Calculated properties

formula; case; method; remark; result
Hf-doped wurtzite AlN with Hf on 12.5% of cation sites and charge-compensating vacancies on 4.17% of cation sites; relaxed lattice parameters and positions (zero stress), one Al₄₀Hf₆N₄₈ SQS, no configurational averaging; DFT-LDA; -; c-axis longitudinal acoustic velocity with piezoelectric stiffening 8.16 km s⁻¹
α-cristobalite SiO2(101) with 4.9 single silanols per nm²; "C atom (in C9H16HfN2; bonded to H, 2 C and Hf; one of 5 alike) of the adsorbed product of the step O-Hf(C5H5)(NMe2)2* + H → O-Hf(C5H5)(NMe2)(NMeCH2)* + H2 (earlier: HfCp(NMe2)3 binds at O-H and loses NMe2 as HNMe2), coverage 0.61 per nm²"; r2SCAN+rVV10; the product may have lower forms; "bond length d(C-H) 1.08 angstrom; interatomic distance between bonded C atoms 1.42 angstrom; bond length d(C-Hf) 2.49 angstrom; Δz above the uppermost heavy atom of the adsorbate-free surface 2.7 angstrom"